HSE06 hybrid DFT predicts that a neutral Ba vacancy (6-fold site) in Ba2SiS4 (space group Ama2) (28-atom cell) has a calculated maximum gap around the Fermi energy of 2.957 eV, a calculated energy gap between occupied and unoccupied states of 1.258 eV, a cell spin magnetic moment of 2 Bohr magnetons and a highest spin magnetic moment among all atomic sites of 0.314 Bohr magnetons.

MS2 predicts that monoclinic AlCsTe2 (space group C2/c) has a calculated electronic band gap of 2.41 eV.

MS-B86bl predicts that the (101) surface of Zr2Ge (space group I4/mcm) (10.4 Å film) has a work function Φ of 3.22 eV.

r2SCAN+SOC gives Cd at the Mg position in hexagonal Ga2Cu3Mg (space group P6_3/mmc) (substituted fraction x = 1/6) an electronic DOS in a window of about ±0.4 eV centered on the Fermi energy of 0.278 states/eV per atom.

DFT (PBEsol) predicts that Rb2KCoH6 (space group Fm-3m) has a compression modulus of 27 GPa.

HISS gives neutral interstitial N in cubic CuAg7 (space group Fm-3m) (32-atom host supercell) an electronic DOS in a window of about ±0.4 eV centered on the Fermi energy of 0.251 states/eV per atom.

PBEsol+D3(BJ) predicts that In substituting for Ga in Be2CuGaTe4 (space group I-42m) (1 in 4) (remark: doubtful: it includes the strain energy of another functional's geometry) has a ΔE_sub of 0.32 eV.

Experimentally, In2Te3 (cubic, F-43m) has a formation enthalpy of -191 kJ/mol. DFT (PBEsol) predicts that rhombohedral In2Te3 (space group R-3c) has a formation energy of -0.20 eV per atom.

MACE-MPA-0 (machine-learned potential) gives cubic FeLaF6 (0 0 1) (space group Fm-3m) (8.5 Å thick film) a surface formation energy of 0.56 J/m2.

rMS-RPBEl gives In5Ga2As2Sb5 (space group Cm) an electronic DOS in a window of about ±0.4 eV centered on the Fermi energy of 0.059 states/eV per atom.

WC gives SrPt4In (space group F-43m) an electronic DOS in a window of about ±0.4 eV centered on the Fermi energy of 0.420 states/eV per atom.

r2SCAN+rVV10 gives Au substituting for Ni in HfNiSi2 (space group P4/nmm) (1 in 8) (remark: doubtful: it includes the strain energy of another functional's geometry) a ΔE_sub of 1.64 eV.

HSEsol gives a (100)-oriented slab of ZnHgSe2 (~11 Å thick ({10-10} of the parent hexagonal lattice)) an electron affinity (EA) of 4.41 eV.

rev-vdW-DF2 predicts that Li at the Zn position in tetragonal ZnIr3W2 (space group P4/mmm) (substituted fraction x = 1/4) has an electronic DOS in a window of about ±0.4 eV centered on the Fermi energy of 0.523 states/eV per atom.

HSE06 hybrid DFT predicts that tetragonal Mg3Si2 (1 0 0) (space group P4_32_12) (5.2 Å thick film) has an electronic DOS in a window of about ±0.2 eV centered on the Fermi energy of 0.151 states/eV per atom.

HSE06 hybrid DFT gives monoclinic CdCs2GeS2O2 (space group C2) a theoretical density of 4.333 g/cm³, a mean distance to the closest neighbouring atom of 2.309 Å, a unit cell dimension a of 9.638 Å, a cell parameter along the b axis of 8.794 Å, a c-axis lattice parameter of 6.537 Å and a β angle of the conventional unit cell of 130.8 deg.

HSE06 hybrid DFT predicts that Pt substituting for Pd in Hf2PdSb3 (space group P-4m2) (1 in 4) (remark: doubtful: it includes the strain energy of another functional's geometry) has a ΔE_sub of -0.13 eV.

optPBE-vdW predicts that Fe at the As position in orthorhombic Cu3AsS4 (substituted fraction x = 1/4) has an electronic DOS in a window of about ±0.4 eV centered on the Fermi energy of 0.303 states/eV per atom, a spin polarisation near the Fermi level of 17.74 %, a cell spin magnetic moment of 3.002 Bohr magnetons and a highest spin magnetic moment among all atomic sites of 2.521 Bohr magnetons.

DFT (PBEsol) predicts that orthorhombic CuScSrSeTe2 (space group Cmcm) has a wavenumber of the lowest-lying optical phonon at the Brillouin zone centre (negative if imaginary) of 52.92 cm-1.

r2SCAN meta-GGA predicts that a neutral Nb vacancy (site 1 of 2) in monoclinic AlIrMo4Nb2 (space group Pm) (32-atom simulation cell, with respect to the elemental phases) has an E_f of 3.15 eV.

r2SCAN+SOC gives rhombohedral Nb2Ta2Hf (11-20) (space group R-3m) (11.7 Å thick film) a work function Φ of 4.60 eV.

r2SCAN+rVV10 predicts that monoclinic PbLiCsSe2 (1 0 0) (space group C2/m) (7.6 Å thick film) has a surface formation energy of 0.13 J/m2.

r2SCAN meta-GGA predicts that the (110) surface of HfPt2 (space group I4/mmm) (12.1 Å film) has a work function Φ of 4.42 eV.

DFT-LDA gives a sheet of InSbSe3 (remark: doubtful) an ionization potential (IP) of 5.45 eV.